Calculated properties

At the DFT (r2SCAN) level, the 119Sn Mössbauer spectrum of tetragonal Ag₃BaSn (space group #107) shows a δ_IS (Sn, rel. to CaSnO₃ or SnO₂) of 1.88 mm/s, a quadrupole splitting (QS) at the Sn site of -0.51 mm/s, a principal EFG component V_zz at the Sn site of 6.12 ×10²¹ V/m² and a η_Q(Sn) of 0.00.
According to DFT (r2SCAN), hexagonal AsB₂Nb₃ (space group #194) has a d_NN(Nb–B) of 2.27 angstrom and a d_NN(Nb–As) of 2.65 angstrom.
At the DFT (r2SCAN) level, MgPt9In2 (space group P4/mmm) shows an abs(C_Q) for In of 10.5 MHz and a highest In NQR frequency of 1.74 MHz.
At the DFT (r2SCAN) level, tetragonal Ni₄PtRh (space group #123) shows a m(Rh) of 0.86 Bohr magnetons and a m(Pt) of 0.29 Bohr magnetons.
At the DFT (r2SCAN) level, orthorhombic NbRu₃Sc₂ (space group #65) shows an ω_p of 5.04 eV, a root mean square (RMS) electron velocity on the Fermi surface of 7.31 ×10⁵ m/s, an interconnect figure of merit ρλ of 14.9 ×10⁻¹⁶ Ω m², a minimum unscreened plasma frequency of 4.71 eV, an ω_p,max of 5.24 eV and a ρ_0λ along the best axis of 13.7 ×10⁻¹⁶ Ω m².
At the hybrid DFT (HSE06) level, NaTl3Cu4Te2O12 (space group C2/m) shows a calculated energy gap of 3.09 eV.
According to DFT (r2SCAN), tetragonal Rh₃V₂Zn (space group #123) has a real relative permittivity (n² − k²) at 633 nm of -4.1 and an ε″(633 nm) of 32.
At the r2SCAN+rVV10 level, monoclinic C₁₂H₈CuN₂O₄ (space group #15) shows an atomic volume of 9.5 Å³ per atom.
According to r2SCAN+U+rVV10, dittmarite-type NH₄CoPO₄·H₂O has a principal EFG component V_zz at the N site of 0.99 ×10²¹ V/m², a η_Q(N) of 0.87, an abs(C_Q) for N of 0.489 MHz, a highest N NQR frequency of 0.473 MHz, a principal EFG component V_zz at the Co site of 10.1 ×10²¹ V/m² and a η_Q(Co) of 0.38.
At the DFT (r2SCAN) level, rhombohedral H₃InO₃ (space group #148) shows an avg. Bader charge (In) of 2.03 e, an avg. Bader charge (O) of -1.29 e and an avg. Bader charge (H) of 0.61 e.
At the DFT (r2SCAN) level, tetragonal CMn₆NZn₂ (space group #123) shows a principal EFG component V_zz at the N site of -0.68 ×10²¹ V/m², a η_Q(N) of 0.00, an abs(C_Q) for N of 0.338 MHz and a highest N NQR frequency of 0.253 MHz.
According to hybrid DFT (HSE06), triclinic C₁₄H₂₆N₂O₁₀ (space group #1) has a calculated minimum direct band gap of 6.51 eV and a calculated energy gap including spin-orbit interaction of 6.49 eV.